First-principles data

r²SCAN+rVV10 predicts that CsPuSiS4 (P-1, triclinic) has an absolute local spin moment on Pu including SOC of 4.59 μB and a net μ_spin (SOC) of 4.85 μB per formula unit. r²SCAN+rVV10 predicts that CdZnMnTe3 (Imm2, orthorhombic) has an absolute local spin moment on Mn including SOC of 4.32 μB. r²SCAN+U gives Cs2NpI2Br4 (I4/mmm, tetragonal) an absolute local spin moment on Np including SOC of 2.87 μB. r²SCAN+U+rVV10 predicts that Tl2WOCl5 (I4mm, tetragonal) has an absolute local spin moment on W including SOC of 0.32 μB. DFT-r2SCAN predicts that Li2PaPuSe4 (P2/m, monoclinic) has an absolute local spin moment on Pa including SOC of 1.10 μB, an absolute local spin moment on Pu including SOC of 4.86 μB and a net μ_spin (SOC) of 6.77 μB per formula unit. r²SCAN+U+rVV10 gives Tl2VHCl6 (P21/c) an absolute local spin moment on V including SOC of 1.76 μB and a net μ_spin (SOC) of 2.00 μB per formula unit. r²SCAN+U gives PbFeGe3O7(OH)2·H2O (P21/m) an absolute local spin moment on Fe including SOC of 3.45 μB. r²SCAN+rVV10 gives FrGdZnSe3 (Cmcm, orthorhombic) an absolute local spin moment on Gd including SOC of 6.95 μB. DFT-r2SCAN gives CrPd14Sn (P4/mmm, tetragonal) an absolute local spin moment on Cr including SOC of 3.36 μB and a net μ_spin (SOC) of 2.97 μB per formula unit. DFT-r2SCAN predicts that Eu4Ir8As7 (P21/m, monoclinic) has an absolute local spin moment on Eu including SOC of 6.65 μB. r²SCAN+U gives Np(SO4)2 (C2/m, monoclinic) an absolute local spin moment on Np including SOC of 2.58 μB and a net μ_spin (SOC) of 2.88 μB per formula unit. r²SCAN+rVV10 gives Fr2KGdCl6 (Fm-3m, cubic) an absolute local spin moment on Gd including SOC of 6.91 μB and a net μ_spin (SOC) of 6.97 μB per formula unit.